First-principles data

TPSSh predicts that the strontium calcium selenide Sr₃CaSe₈ in P2, no. 3 (+0.8% uniaxial strain along [001]) has a computed E_gap of 1.35 eV. PBEsol+DMFT gives intermetallic ErCoAg in Imma, no. 74 (remark: 4f levels left out) a computed E_gap of 0.00 eV. TM gives NiAsSe in Pmn21 a computed E_gap of 0.00 eV. r²SCAN+SOC gives the tungsten aluminum carbide W₂AlC in P6₃/mmc, no. 194 a mean atomic volume of 13.1 Å³ per atom.